[HISS] SiO₂ on a Si(001) substrate (model #3), Si dangling bond (backed by three Si, a centre of the Pb family) with added Br near the interface, distance from interface 1 into the Si: 0.9 Å (remark: one site in one model; the site was built around H, so may be tight; a lower structure may be missing; not checked against measurements): passivation reaction energy referenced to molecular Br₂ (EF at Si mid-gap, negative = exothermic) = -2.14 eV, passivation energy with HBr, releasing 1/2 H₂ (negative if exothermic, Fermi level at Si midgap) = -1.57 eV
[HSE06] a Si dangling bond (backed by two O and one Si) with added Br near the interface of SiO2 on Si0.75Ge0.25(110) strained to Si, 1.4 Å into the amorphous SiO2 from interface 1 (remark: one site in one model; the site was built around H, so may be tight; a lower structure may be missing; not checked against measurements): ΔE(passivation) with Br₂ molecules as the source or sink of atoms, for εF at midgap in Si₀.₇₅Ge₀.₂₅ (negative values exothermic) = -2.00 eV, energy of passivation by HBr with release of 1/2 H₂ (exothermic if negative), Fermi level at mid-gap of Si₀.₇₅Ge₀.₂₅ = -1.45 eV